First-principles data

formula	symmetry	system	theory	remark	specific surface energy [J/m²]	expt.
CaSn2Te3	P-3m1	(11-20) surface, 8.9 Å film	MACE-MPA-0 (machine-learned potential)	-	0.28	-
Nb2Si	I4/mcm	(100) surface, 9.2 Å film	r2SCAN+SOC	-	3.06	-
Ge1 Hf1 Nb2	Cmcm, no. 63	(001) facet, 8.1 Å film	HSE	doubtful: it includes the strain energy of another functional's geometry	2.40	-
Ba1 Sn1 Zn1	P63/mmc, no. 194	(11-20) facet, 9.3 Å film	GGA-PBEsol	-	0.75	-
Ni6Zn2C	Fm-3m	(111) surface, 4.2 Å film	r²SCAN	-	2.11	-
Pt2 Rh1 Ti3	P4/mmm, no. 123	(110) facet, 8.0 Å film	r2SCAN+SOC	doubtful: it includes the strain energy of another functional's geometry	2.18	-
Ag1 Mg1 Sn1	I4/mmm, no. 139	(110) facet, 4.5 Å film	r2SCAN+SOC	doubtful: it includes the strain energy of another functional's geometry	0.63	-
TiSe2 (titanium(IV) selenide)	Fd-3m, no. 227	(001) facet, 7.5 Å film	PET-MAD-S 1.6+D3(BJ) (machine-learned potential)	-	0.65	-
L12 Fe3Ga	Pm-3m, no. 221	(311) facet, 4.3 Å film	r2SCAN+rVV10	doubtful: it includes the strain energy of another functional's geometry	2.36	-
Au1 In2 Ni2	P4/mbm, no. 127	(100) facet, 10.3 Å film	r²SCAN	-	1.44	-
Hf4 N4 Nb1	I4/m, no. 87	(001) facet, 9.1 Å film	GGA-PBEsol	-	1.83	-
Mg8Ag6Sn	R-3	(0001) surface, 11.2 Å film	MACE-MPA-0 (machine-learned potential)	-	0.67	-
Ac1 Br2 I1	Cmcm, no. 63	(001) facet, 9.5 Å film	GGA-PBEsol	-	0.18	-
fcc nickel	-	(111) facet, 12.0 Å film	GGA-PBEsol	-	2.30	Ni (Fm-3m): mean surface energy = 1.86 J/m²
orthorhombic ruthenium diboride	-	(110) facet, 9.7 Å film	r²SCAN	-	2.18	-
Ag1 Au1 Ca1 In1	F-43m, no. 216	(110) facet, 9.8 Å film	SG4	-	0.77	-